DFT results

Compound & Symmetry & Case & Functional & Remark & Result \\
\hline
clean AlN(0001) with N adatoms & - & reaction 2 N (adatoms) → N2(g) (desorption of a group V dimer) at two adatoms in neighbouring hollows (bare N and bare N), not counting the cost of moving one adatom there from the 2×2 pattern, 1.00 nm² cell & RPBE//r²SCAN+rVV10 & not checked against measurements; its electronic state is in doubt; the products lie above the transition state; the saddle covers only part of the step & activation energy E$_a$ 2.99 eV \\
amorphous PtAl (a-PtAl) & - & melt-quenched & LDA on PBEsol geometries & a learned potential made the glass & D(E$_F$) 0.30 states/(eV atom); energy above the P213 crystal 0.222 eV/atom \\
superlattice built from repeated rutile TiO$_2$/GeO$_2$ (110) bilayers & - & 1 and 1 cation planes in turn, stress-free & GGA-PBEsol & not checked against measurements & total energy minus that of 0.5 rutile TiO$_2$ and 0.5 rutile GeO$_2$ combined 23.2 meV per formula unit \\
ZnInGaO4 & R3m & Ag on Ga's site, in the growth that favours it most, with chemical potentials relative to the elements of 0 eV for Ag and -3.76 eV for Ga & r²SCAN with HSE06 band edges & not checked against measurements & formation energy in the 0 charge state with the Fermi level at the valence band maximum 1.98 eV; formation energy in the -1 charge state with the Fermi level at the valence band maximum 3.98 eV; formation energy in the -2 charge state with the Fermi level at the valence band maximum 7.21 eV; energy of defect formation with the Fermi level at the gap centre 1.98 eV \\
reaction SiH3N(CH3)2* → SiH2N(CH3)2* + H* on Si-terminated ZrSi2(021) (axes c < a < b) & - & - & optB88-vdW//rev-vdW-DF2 & the same calculation in rev-vdW-DF2 missed its lab check; DFT didn't follow the whole path & barrier height from the adsorbed reactant to the transition state 0.22 eV; transition-state energy relative to the gas-phase reactant -0.80 eV \\
GB diffusion of self-interstitial Ni in CsCl-type NiAl along the symmetric Σ5 (310) boundary with tilt axis [001] & - & - & GGA-PBEsol & not checked against measurements & E$_{seg}$ relative to the same defect in bulk NiAl (negative = bound) -3.55 eV \\
Ge–Ge bond cleavage in the SiGe cluster model Ge(SiH$_3$)$_2$(OH)-GeH$_3$ by HF$_2$⁻ in aqueous solution & - & 3 further explicit waters, etchant at 1 mol/L, direct path with no adduct & LC-ωPBE-D3(BJ)/SMD//B3LYP-D4 & this method missed its lab check & Gibbs free energy of association of the separated reactants into the reactant complex at 25 °C 21.7 kJ/mol; free energy ΔG at 25 °C of the first activated complex, in which Ge-F forms as Ge-Ge breaks, taking the separated reactants as zero 145.0 kJ/mol; Gibbs energy of the first intermediate relative to the separated reactants (with the bond broken and a new group on the center, 25 °C) 138.8 kJ/mol; TS2 free energy at 25 °C referenced to infinitely separated reactants (Ge-F bond forming, 2 H transfers) 156.8 kJ/mol; relative free energy of the bond-cleaved second intermediate bearing a new group on its center (25 °C, sum of isolated reactants set to zero) 150.3 kJ/mol; ΔG$_{PC}$ relative to isolated reactants (T = 25 °C) 18.2 kJ/mol \\
Me-amd* + H$_2$O* → HMe-amd* + OH* on the Ir(111) surface & - & HMe-amd: N,N'-dimethylacetamidine, Me-amd: N,N'-dimethylacetamidinate & RPBE//rev-vdW-DF2 & not checked against measurements & reaction energy E$_{rxn}$, non-interacting separate adsorbates 0.82 eV \\